First-principles data

[HSE06-D3(BJ)//r²SCAN+rVV10 with a ωB97M-V cluster correction] a-SiO2 with 4.1 F atoms/nm², etch step (*O)2SiF2 + CF3(g) → (*O)SiF2(CF3) + *O• (CF3• breaking the Si-O back bond, from the Si side), at a site with one Si that starts bonded to F at 1.56, F at 1.58, O at 1.60 and O at 1.61 Å, whose 1.61 Å bond breaks, 1.45 nm² cell (remark: not checked against measurements; one patch of a glass that a learned potential made; one site of one small amorphous model; the surface is metastable, as it has a lower form): adsorption energy before reaction (negative if bound) = -0.11 eV, reaction energy (from the separated reactants to the product) = 2.51 eV
[r²SCAN+rVV10] otherwise H-covered Si(001)-2×1, with its top layer of Ge, reaction Cl* + H* → HCl(g) (recombinative desorption; both atoms leave one Ge atom) with both atoms from the first of two neighbouring top atoms that aren't dimerised (GeH-Cl and GeH-H), 2.36 nm² cell: zero-point correction to the activation barrier = -0.11 eV, zero-point correction to the reaction energy (to the separated products) = -0.06 eV
[scalar-relativistic MP2] isolated neutral He–Ti atom pair, lowest electronic state found, relative to the separate atoms (remark: not checked against measurements): interaction energy (0.6 Å apart) = 76.57 eV, interaction energy (0.7 Å apart) = 48.57 eV, interaction energy (0.8 Å apart) = 31.96 eV, interaction energy (0.9 Å apart) = 21.18 eV, interaction energy (1 Å apart) = 13.96 eV, interaction energy (1.1 Å apart) = 9.142 eV
[r²SCAN+rVV10] GaN in the flat-layer P6_3/mmc-type hexagonal structure (planarity imposed), 16.7% of cation sites occupied by Yb, stress-free, one quasi-random Ga40Yb8N48 cell: volume per cation site = 23.64 Å³, c/a ratio = 1.377
[rev-vdW-DF2] atomic H adsorbed on bare WC(0001), ending in W, coverage 1.14 per nm²: shortest bond from adsorbate H to surface W = 1.98 Å
[CCSD(T)//ωB97X-D3(BJ)] gaseous CF2ICF2I, name: tetrafluoro-1,2-diiodoethane (remark: not checked against measurements): adiabatic ionization energy (the cation is rearranged) = 9.59 eV, vertical electron affinity = 0.54 eV, adiabatic electron affinity (the anion is in loosely held pieces) = 1.89 eV, anion vertical detachment energy (the anion is in loosely held pieces) = 3.07 eV
[rev-vdW-DF2] elementary step CH3F* + * → CH3* + F* on RuAl(100) with Al termination (remark: not checked against measurements): reaction energy (each species adsorbed separately) = -2.74 eV
[ωB97X-D3(BJ)] TiF4 + SiF2 → Ti(SiF3)F3 (insertion, gas phase): Hirshfeld charge on the Ti in the product = 0.69 e, Hirshfeld charge on the Si in the product = 0.46 e
[DFT (r2SCAN)] W substituting for Ti at the (113) twin boundary in C54 TiSi2, 2.79 solute atoms per nm², with a the shortest axis and c the longest (remark: the solute's site lies off the boundary plane): shortest W-Si distance = 2.47 Å, shortest W-Ti distance = 3.08 Å, Bader charge of the W solute = 0.02 e, expansion normal to the boundary, relative to the clean one = 0.00 Å
[r²SCAN+rVV10] surface-hydroxylated m-HfO2(-111) (2.3 OH_t and 2.3 OH_br per nm²), surface O atom (bonded to 3 Hf, and to Mo of the adsorbate; 1.5 Å below the adsorbate-free surface's top heavy atom) beside the adsorbed product of the step O-MoO2Cl* + H2O → O-MoO2(OH)* + HCl (earlier: MoO2Cl2 binds at O-H and loses Cl as HCl), coverage 0.76 per nm² (remark: the product may have lower forms): shortest bond length O-Hf = 2.17 Å, longest bond length O-Hf = 2.23 Å, bond length O-Mo (to the adsorbate) = 2.15 Å
[ωB97M-V//ωB97X-D3(BJ)] gaseous Si(NHMe), name: (methylamido)silicon (remark: not checked against measurements): vertical ionization energy = 6.51 eV, adiabatic ionization energy = 6.44 eV
[rev-vdW-DF2] HfI4 adsorbed on bare TiN(100), coverage 0.86 per nm², intact (remark: the same calculation in r2SCAN+rVV10 missed its lab check): adsorption energy (negative if bound) = -3.46 eV
[HSE06 ΔSCF] HfSiO4/Si(001) stack, Si atom (bonded to 3 Si at 2.37 to 2.42 Å; 0.0 Å from the defect's centre; 0.2 Å into the Si from the interface) at a Si dangling bond (backed by three Si) (charge -1; 0.2 Å into the Si from the interface) in a stack (remark: atoms' shifts narrowly missed their lab check; one small model of the interface; the frozen core made Si's shifts 12% too large in test molecules): core-level Si 2p binding-energy shift (relative to the same atom without the defect) = -1.41 eV
[rev-vdW-DF2 with HSE06 band edges] α-aluminum oxide [No. 167], Hf incorporated on the Al sublattice, with the pure elements as reservoirs (remark: not checked against measurements): formation energy with Fermi level in mid gap = 1.03 eV, most stable charge with Fermi level in mid gap = 1 e
[CCSD(T)//ωB97X-D3(BJ)] gas-phase electron-impact dissociative ionization e + BF2(NH3) → BF(NH3)⁺ + F + 2e (remark: not checked against measurements): thermochemical threshold energy at 0 K = 12.68 eV
[hybrid DFT (HSE06)] diamond cubic silicon [No. 227], S on a lattice site, in its lowest form at each charge: transition level above the valence band top at a hydrostatic volume change of -1.5% (+1/0) = 0.879 eV, transition level above the valence band top at a hydrostatic volume change of +1.5% (+1/0) = 0.900 eV, transition level above the valence band top at -2% biaxial strain in the (001) plane (+1/0) = 0.747 eV, transition level above the valence band top at +2% biaxial strain in the (001) plane (+1/0) = 0.707 eV, transition level above the valence band top at -1% strain under uniaxial stress along [110] (+1/0) = 0.806 eV, transition level above the valence band top at +1% strain under uniaxial stress along [110] (+1/0) = 0.847 eV